We ran r2SCAN+rVV10 on SiH3(NSi2H6) adsorbed on a full inhibitor layer of aniline (bound by aniline → C6H6N* + ½ H2; 2.7 per nm²), less one molecule per cell, on clean W(110) (A = 1.48 nm² per cell) and found that its d(Si_ads–W_surf), shortest is 2.48 angstrom, its vertical distance of the precursor's Si above the undisturbed layer's highest heavy atom is -0.6 angstrom and its net QTAIM (Bader) charge of the adsorbed species is -0.93 e.
When the reaction O-H* + Hf(OiPr)4 → O-Hf(OiPr)3* + iPrOH (Hf(OiPr)4 = tetraisopropoxohafnium) at a full inhibitor layer of aniline (bound by aniline + OH* → C6H6N* + H2O; 4.2 per nm²) on amorphous HfO₂ with 6.7 OH/nm² (1.19 nm² supercell, gas pressure 10 Pa) is calculated with transition-state theory on HSE06-D3(BJ)//r2SCAN+rVV10 (remark: not checked against measurements; a surface atom is drawn up, over an unknown barrier; an unconfirmed saddle; crowded by its periodic images; one patch of a glass that a learned potential made; with estimated vibrations), the log10 of the forward rate constant from the adsorbed state (s⁻¹) at 250 °C is -6.3.
We ran transition-state theory on r2SCAN+rVV10 on the reaction Hf(NMe2)4 → C8H23HfN4* + H* (by C-H scission, with the H going to the surface's N; Hf(NMe2)4 = tetrakis(dimethylamido)hafnium) on bare TaN(100), cubic phase, distorted (1.54 nm² supercell, gas pressure 10 Pa) (remark: this method missed its lab check on sticking probabilities; a structure isn't fully relaxed; includes a rearrangement of the surface; the ideal slab's distortion is peculiar to this cell; the product can fall back, so it assumes a further step that takes 1 s; with estimated vibrations) and found that its log10 of net reaction events per site per second at 150 °C, disregarding competing reactions is -16.2, its log10 of net reaction events per site per second at 250 °C, disregarding competing reactions is -13.5, its log10 of net reaction events per site per second at 350 °C, disregarding competing reactions is -11.7 and its log10 of net reaction events per site per second at 450 °C, disregarding competing reactions is -10.3.
When the reaction C5H9O2* → C4H9* + CO2 at a full inhibitor layer of pivalic acid (bound by tBuCOOH → C5H9O2* + ½ H2; 3.4 per nm²) on bare Cu(111) (1.48 nm² cell) is calculated with r2SCAN+rVV10 (remark: this method missed its lab check on layers' densities and losses), the Ea is 2.76 eV and the energy of reaction to the separated products is 1.45 eV.
When the reaction C4H7O* + H2O → butanal + OH* at a full inhibitor layer of butanal (bound by butanal → C4H7O* + ½ H2; 5.6 per nm²) on bare TiN(100) surface (1.78 nm² supercell, gas pressure 10 Pa) is calculated with transition-state theory on r2SCAN+rVV10 (remark: this method missed its lab check on layers' densities and losses; includes a rearrangement of the surface; other bonds change too; the loss may only thin the layer), the log10 of net reaction events per site per second at 150 °C, disregarding competing reactions is 4.7, the log10 of net reaction events per site per second at 250 °C, disregarding competing reactions is 4.6, the log10 of net reaction events per site per second at 350 °C, disregarding competing reactions is 4.4 and the log10 of net reaction events per site per second at 450 °C, disregarding competing reactions is 4.1.
When the reaction Rh(acac)3 → Rh(acac)2* + acac* (Rh(acac)3 = tris(acetylacetonato)rhodium) on clean Ru(0001) (A = 1.57 nm² per cell) is calculated with optB88-vdW//r2SCAN+rVV10 (remark: not checked against measurements), the reaction energy before product desorption, relative to the separated reactants is -3.61 eV.
We ran transition-state theory on optB88-vdW//r2SCAN+rVV10 on the reaction O-H* + Ru(tmm)(CO)3 → O-Ru(CO)3(tmm·H)* (Ru(tmm)(CO)3 = tricarbonyl(trimethylenemethane)ruthenium) at a full inhibitor layer of (dimethylamino)trimethylsilane (bound by SiMe3(NMe2) + H* → SiC3H9* + C2H7N; 2.5 per nm²), less one molecule per cell, on (101) face of α-cristobalite (SiO₂) bearing 4.9 single silanol groups per square nanometer (1.63 nm² supercell, gas pressure 10 Pa) (remark: not checked against measurements; with estimated vibrations) and found that its Arrhenius activation energy for reaction from the adsorbed state (250 °C) is 1.10 eV, its log10 of the forward rate constant from the adsorbed state (s⁻¹) at 250 °C is 1.6, its log10 of the backward rate constant (s⁻¹) at 250 °C is 2.9 and its log10(forward TOF / s⁻¹) at 250 °C, without the back reaction is -3.8.
When the reaction Ru(EtCp)* + H2 → RuH* + EtCpH on amorphous Al₂O₃ surface with an OH density of 7.2 nm⁻² and chemisorbed O-Ru(EtCp)* formed when Ru(EtCp)(NC4H4) reacts at O-H* and releases pyrrole (1.11 nm² supercell, gas pressure 10 Pa) is calculated with transition-state theory on rev-vdW-DF2//r2SCAN+rVV10 (remark: not checked against measurements; from a constrained structure, not a true saddle; one patch of a glass that a learned potential made; the precursor's own reaction is doubtful; the reference surface relaxed to a lower form; the slab has a lower form; with estimated vibrations), the log10 of the forward rate constant from the adsorbed state (s⁻¹) at 250 °C is 4.6.
We ran transition-state theory on HSE06-D3(BJ)//r2SCAN+rVV10 on methoxo(methyl)bis(methylcyclopentadienyl)hafnium adsorbed on amorphous Si₃N₄ with F and NH surface densities of 4.3 and 4.3 nm⁻², respectively (1.16 nm² supercell, gas pressure 10 Pa) (remark: not checked against measurements; one patch of a glass that a learned potential made; the slab has a lower form) and found that its lg θeq for molecular adsorption at 250 °C, with no reactions considered is -4.7.
We ran r2SCAN+rVV10 on H2O adsorbed on a full inhibitor layer of aniline (bound by aniline → C6H6N* + H*; 4.5 per nm²) on bare C54-phase TiSi₂(001) (A = 1.57 nm² per cell) (remark: this method missed its lab check on layers' densities and losses; the slab has a lower form) and found that its energy of molecular adsorption, with negative values meaning bound is -0.93 eV.